Simulation summary

Calculations on the gas-phase conversion of ScBr3 to Sc(CH3O)Br2 via protonolysis by CH3OH with release of HBr with collision-limit rate theory on r2SCAN-D4//ωB97X-D3(BJ) (remark: the same calculation in ωB97M-V missed its lab check on rates; no saddle was found, and the real rate may be far lower; the pair may be trapped as a complex) yield a log10 k∞ at 100 °C (upper limit, k∞ in cm³ molecule⁻¹ s⁻¹) of -10.6, a log10 k∞ at 200 °C (upper limit, k∞ in cm³ molecule⁻¹ s⁻¹) of -10.3, a log10 k∞ at 300 °C (upper limit, k∞ in cm³ molecule⁻¹ s⁻¹) of -10.2 and a log10 k∞ at 400 °C (upper limit, k∞ in cm³ molecule⁻¹ s⁻¹) of -10.0.